Simulation summary

compound & space group & functional & absorption cross section per unit volume of a small sphere in water from 400 to 700 nm [μm²/μm³] & absorption cross section per unit volume of a small sphere in water from 700 to 1350 nm [μm²/μm³] \\
\hline
intermetallic IrPd3Sn4 & Pm & r2SCAN & 14 & 5.0 \\
intermetallic Y3PdAl3Sn2 & P-62m & r2SCAN & 12 & 4.6 \\
intermetallic Mg8AuSn2 & Immm & r2SCAN & 7.6 & 2.8 \\
intermetallic Ta14WRu & Cmmm & r2SCAN & 14 & 5.0 \\
Gd3CCl3 & I4132 & r2SCAN & 18 & 14 \\
N3Sc2Si3Ti4 & C2/c & r2SCAN & 17 & 5.6 \\
intermetallic MgAl3 & P63/mmc & r2SCAN & 2.9 & 1.0 \\
gold gallium tin antimonide Au4GaSnSb2 & I4/mmm & r2SCAN & 7.1 & 2.0 \\
CaFe2Si2 & I4/mmm & r2SCAN & 16 & 5.2 \\
YAu4Sn2 & R-3m & r2SCAN & 26 & 3.0 \\
intermetallic CaMg3Au & P21/m & r2SCAN & 20 & 3.3 \\
intermetallic V5Ru4Rh & P4/mmm & r2SCAN & 8.0 & 4.3 \\
TaRu3 & I4/mmm & r2SCAN & 8.7 & 3.1 \\
intermetallic MgZr2Cu6 & P6/mmm & r2SCAN & 18 & 3.9 \\
intermetallic Ag2Zn3Ga3 & C2/m & r2SCAN & 6.6 & 2.6 \\
As3S2Sc6Se & C2/m & r2SCAN & 13 & 19 \\